Task: estimate the r2SCAN ΔSCF on r2SCAN+rVV10 geometries result for a surface Zr atom (bonded to 6 O, and to O of the adsorbate; 1.5 Å below the adsorbate-free surface's top heavy atom; one of 2 alike) beside reacted hexafluoroacetylacetone (enol) (split into C5HF6O2 (on Zr) and H (on O)) on hydroxylated monoclinic ZrO2(-111), with 4.5 bridging OH per nm² (coverage 0.75 per nm²) (remark: its lab check passed, but had no case like this; other products may be lower; less sure for a transition metal in a compound).
Answer: core-level Zr 3d5/2 binding-energy shift (relative to the substrate's own line) 0.09 eV, initial-state part of the Zr 3d5/2 shift (relative to the substrate's own line) 0.04 eV and final-state (screening) part of the Zr 3d5/2 shift (relative to the substrate's own line) 0.05 eV